Calculated properties

When the (11-20) HgCdS2 surface in R3m (8.3 Å thick) is calculated with DFT (PBEsol), the ionization energy is 5.76 eV.